When monoclinic Au5Ge2As3 (space group Cm, monoclinic) is calculated with r²SCAN+rVV10, the density is 11.30 g/cm³, the energy above competing phases is 221 meV/atom, the cohesive energy is 3.49 eV/atom and the states at Fermi level is 0.29 per eV per atom.
When MnFeSc2O6 (space group P31m) is calculated with r2SCAN meta-GGA, the density is 4.49 g/cm³, the energy above competing phases is 12 meV/atom and the cohesive energy is 6.17 eV/atom.
When triclinic Cr2Si5O12 (space group P-1, triclinic) is calculated with r²SCAN+U, the density is 2.53 g/cm³ and the energy above competing phases is 71 meV/atom.
We ran r²SCAN+rVV10 on Mg5P2Te2 (space group P-3m1) and found that its density is 3.64 g/cm³, its energy above competing phases is 27 meV/atom and its cohesive energy is 3.23 eV/atom.
When ScTa6Ge (space group Pmma) is calculated with r2SCAN meta-GGA, the density is 13.56 g/cm³ and the energy above competing phases is 42 meV/atom.
We ran r2SCAN meta-GGA on orthorhombic NdYSc2O6 (space group Ibca, orthorhombic) and found that its density is 4.99 g/cm³ and its energy above competing phases is 98 meV/atom.
When trigonal Ni3TiO5 (space group P-3, trigonal) is calculated with r²SCAN+U, the density is 5.68 g/cm³.
We ran r2SCAN meta-GGA on LaMn4C4 (space group Cm) and found that its density is 6.47 g/cm³, its cohesive energy is 5.30 eV/atom and its states at Fermi level is 0.449 per eV per atom.
When W2Ga5 (space group P4/mbm) (no spin) is calculated with r2SCAN meta-GGA, the density is 10.68 g/cm³, the cohesive energy is 4.26 eV/atom and the states at Fermi level is 0.402 per eV per atom.
We ran r²SCAN+rVV10 on monoclinic InMoO6 (space group P2, monoclinic) and found that its density is 4.20 g/cm³, its energy above competing phases is 79 meV/atom and its cohesive energy is 4.80 eV/atom.
We ran r2SCAN meta-GGA on cubic Hf3Mn3C (space group Fd-3m, cubic) and found that its density is 10.64 g/cm³, its energy above competing phases is 59 meV/atom, its cohesive energy is 5.59 eV/atom and its states at Fermi level is 0.57 per eV per atom.
We ran r2SCAN meta-GGA on orthorhombic Li3Pt6Al (space group Cmmm, orthorhombic) and found that its density is 14.51 g/cm³, its energy above competing phases is 94 meV/atom, its cohesive energy is 4.88 eV/atom and its states at Fermi level is 0.44 per eV per atom.